Calculated properties

r2SCAN+rVV10//rev-vdW-DF2 gives *CH3CHCH → *CH2CHCH + *H on NiAl(100) (Al-terminated) (remark: not checked against measurements) a ΔE_rxn (species adsorbed separately) of -0.41 eV.

r2SCAN+rVV10//rev-vdW-DF2 gives the splitting of surface-bound CH2CNH into surface-bound CH2CN and one hydrogen adatom on the nickel/silicon-terminated (010) face of NiSi (b the shortest axis, c the longest) (remark: not checked against measurements) a ΔE_rxn (species adsorbed separately) of 0.33 eV.

r2SCAN+rVV10 predicts that the reaction O-H* + SiH2(NEt2)2 → O-SiH2(NEt2)* + HNEt2 (first ligand exchange) on hydroxylated w-ZnO(10-10) (3.0 terminal OH, 3.0 bridging OH and 3.0 H2O per nm²) (lateral cell area of 1.34 nm²) (remark: not checked against measurements; the by-product is still bonded) has an energy change from separated reactants to products still adsorbed on the surface of -0.73 eV and a ΔE_des of the gaseous product of 0.89 eV.

rev-vdW-DF2 predicts that dissociation of adsorbed Rh(CF3C(O)CC(CF3)O) into Rh* and CF3C(O)CC(CF3)O* on Rh(100) (remark: this method puts whole depositions too far uphill; a bond is so stretched that an adsorbate may be little more than its pieces; a ligand is bound by another atom than usual) has a ΔE_rxn (species adsorbed separately) of -0.18 eV.

rev-vdW-DF2//r2SCAN+rVV10 predicts that the reaction O-Sb(NMe2)2* + O → O-Sb(NMe2)(NMeCH2)* + OH (hydrogen abstraction by a radical; following O-H* + Sb(NMe2)3 → O-Sb(NMe2)2* + HNMe2; the grafted Sb is bonded to one O of the surface) on α-cristobalite SiO2(101) terminated by 4.9 non-geminal single silanol groups per nm² (lateral cell area of 1.63 nm²) (remark: not checked against measurements) has a reaction energy from separated reactants to separated products of -0.73 eV.

HSE06-D3(BJ)//r2SCAN+rVV10 predicts that the etch step F(g) → F (on the site's own Si), with none of the surface's bonds parted (the first reaction of F• near the Si-Si back bond of (*Si)3SiBr) on Br-terminated Si(111) with one Br per top-layer Si atom (A = 1.15 nm² per surface cell) (remark: not checked against measurements; its electronic state is in doubt) has a reaction energy relative to the separated reactants of -2.20 eV.

rev-vdW-DF2 gives the reaction SiH3CH3* → CH3* + SiH3* on Si-terminated CoSi2(111) precovered with 3.6 CO per nm² (1.12 nm² cell) (remark: not checked against measurements) a ΔE_rxn (species adsorbed separately) of -0.48 eV.

RPBE//rev-vdW-DF2 predicts that the reaction TaCp(CO)2* → TaCp(CO)* + CO* on N-terminated ε-TaN(10-11) (remark: this method puts whole depositions too far uphill; a pose with a barely broken bond is lower) has a ΔE_rxn (species adsorbed separately) of -0.33 eV.

RPBE//rev-vdW-DF2 gives the reaction SiH3CH3* → CH3* + SiH3* on Si-terminated PtSi(011) (axes b < a < c) precovered with 15.8 Si per nm² (lateral cell area: 1.58 nm²) (remark: not checked against measurements; the surface itself rearranges; the layer rearranges into a lower form than its reference; the search may have missed a lower arrangement of the layer) a ΔE_rxn (species adsorbed separately) of -1.13 eV.

r2SCAN+rVV10//rev-vdW-DF2 predicts that the reaction Al(Me-amd)(CH3)* → Al(Me-amd)* + CH3* on Al/Ru-terminated RuAl(110) (Me-amd: N,N'-dimethylacetamidinate) (remark: this method puts whole depositions too far uphill; the slab's lower magnetic state isn't used) has a ΔE_rxn (species adsorbed separately) of -0.07 eV.

r2SCAN+rVV10 gives the reaction Te-O + NH3 → Te-NH2 + H-O of one molecule with one Te-O bond in amorphous phase of TeO2 (one representative site, d(Te–O) = 1.99 Å, ∠Te–O–Te = 126°, attacked Te bound to 4 O, leaving O to 2 Te) (remark: this method missed its lab check on reaction energies; a learned potential made the glass; other bonds change too) an energy of reaction from the separated gas molecule and glass, negative when energetically favored of 0.88 eV.

RPBE//r2SCAN+rVV10 gives the ligand transfer F* + BCl3 → Cl* + BFCl2, which hands Cl to a top Al atom (originally bonded to 5 F; already with 1 Cl in place of as many F) on fivefold-coordinated site on the α-AlF3 (01-12) surface (A = 1.92 nm² per surface cell) (remark: not checked against measurements; other bonds change too; the ligand ends on another atom) a ΔE_rxn from the most strongly bound state found to the separated products of -0.01 eV.